First-principles data

Ge1 Mg1 S2 [R-3m, No. 166] was studied in LDA, where its computed energy band gap equals 0.93 eV.

Within HSE06, AlB3N4 [P-43m] (-0.5% uniaxial strain along [110]) is found to have a computed energy band gap of 4.92 eV.

Hf1 N3 Nb1 V1 [P312, No. 149] was studied in HISS, where its computed energy band gap equals 0.00 eV.

CaAgRhH6 [F-43m] was studied in HSE06, where its computed energy band gap equals 3.35 eV.

Within HISS, Si1 Zn4 [I4/m, No. 87] (fixed Al4Si cell) is found to have a computed energy band gap of 0.00 eV.

Within r2SCAN, Hf2 Mo2 V1 [R-3m, No. 166] (+3.6% axial strain in the [11-20] direction) is found to have a computed energy band gap of 0.00 eV.

Within HSEsol, C5 Mo1 Si3 Ti1 [P3m1, No. 156] is found to have a computed energy band gap of 0.00 eV.

Within HSE06, SiC (silicon carbide) [Imm2, No. 44] is found to have a computed energy band gap of 1.10 eV. In the lab, SiC (hexagonal, P63mc) shows a band gap of 3.26 eV.

Au3TaSe2Te2 [Cmm2] was studied in r²SCANh, where its computed energy band gap equals 1.47 eV.

CsPbBr3 [R-3c] was studied in SCAN+rVV10, where its computed energy band gap equals 2.07 eV.

Within AM05, ordered Si0.75Ge0.25C [P-43m, No. 215] is found to have a computed energy band gap of 1.49 eV.

Within HSE06, Cd3 S1 Te3 Zn1 [R3m, No. 160] (-1.5% isotropic strain within the (11-20) plane) is found to have a computed energy band gap of 1.16 eV.

Ga1 In2 N1 Sb2 [P3m1, No. 156] (+3% isotropic strain within the (11-20) plane) was studied in HSEsol, where its computed energy band gap equals 0.00 eV.

Au1 Fe4 Zr1 [F-43m, No. 216] (-0.5% isotropic strain within the (001) plane) was studied in HISS, where its computed energy band gap equals 0.00 eV.

Hg2 Se1 Te2 Zn1 [Imm2, No. 44] (pressurized to 6 GPa) was studied in PBEsol0, where its computed energy band gap equals 1.15 eV.

Ca6 Hf1 Se8 [Fm-3m, No. 225] was studied in optB88-vdW, where its computed energy band gap equals 1.86 eV.

In2 N2 Zr1 [R-3m, No. 166] was studied in HSE06+D3(BJ) (remark: doubtful: the k-points may have missed a band edge, or a crossing of bands), where its computed energy band gap equals 0.42 eV.

Within HSE06, zinc-blende CdS [F-43m] (+1% uniaxial strain along [001], other dimensions held) is found to have a computed energy band gap of 1.86 eV. Measurements on unstrained CdS (sphalerite, F-43m) find a band gap of 2.42 eV (298 K).

Within LDA, Cs1 Mg2 P2 Rb1 [P4mm, No. 99] is found to have a computed energy band gap of 1.39 eV.

Ge4 Mn1 S2 Se3 [R3m, No. 160] was studied in r2SCAN (remark: not the ground state), where its computed energy band gap equals 0.71 eV.

Within r²SCAN+rVV10, Hf2 Pt1 S1 Se3 Te2 [Cm, No. 8] (+1% isotropic strain within the (001) plane) is found to have a computed energy band gap of 0.34 eV.

Within evGW@r²SCAN, Be2 Cd2 S1 Se3 [P3m1, No. 156] is found to have a computed energy band gap of 2.54 eV.

Within HSE06, beta-SrBr2 [Fm-3m] is found to have a computed energy band gap of 5.26 eV.

Ga1 Sn1 [P-6m2, No. 187] was studied in PBEsol+D3(BJ), where its computed energy band gap equals 0.00 eV.